{"formula": "amorphous SiO2 with 4.1 F per nm²", "case": "etch step (*O)SiF3 + HF(g) + NH3(g) → *OH + NH3(g) + SiF4(g) (HF breaking the last Si-O back bond, with NH3 as the proton's relay; once the site has reacted with 2 HF), at the Si that starts bonded to F at 1.56, F at 1.57, F at 1.57 and O at 1.60 Å, whose 1.60 Å bond breaks, 1.45 nm² cell", "xc": "r2SCAN+rVV10", "remark": "one edge is a state of the slab's back; one patch of a glass that a learned potential made; one site of one small amorphous model; the surface is metastable, as it has a lower form", "vacuum-aligned HOMO level of the starting slab [eV]": -8.70, "lowest unoccupied orbital energy of the initial slab on the absolute vacuum scale [eV]": -2.14, "top of the slab's occupied states relative to vacuum at the end of the step, with any evolved gas removed [eV]": -8.47, "lowest unoccupied energy level of the slab relative to vacuum after the reaction step and removal of any gaseous product [eV]": -1.99}